DFT results

With r2SCAN, we obtain for a (111)-oriented nickel monoaluminide surface (Pm-3m, no. 221) (slab thickness 16.5 Å, surface cell 1×1, ions relaxed, plane spacing d = 0.83 Å at the cut, as-cut terminations Ni and Al, Al side, Ni atom at depth 2.43 Å (outermost atom at 0)) an atomic displacement along the outward surface normal from the bulk-truncated position of 0.00 Å, a lateral atomic relaxation from the bulk-truncated position of 0.00 Å, a q<sub>Bader</sub> of -1.71 e and a closest Ni-Al contact of 2.427 Å.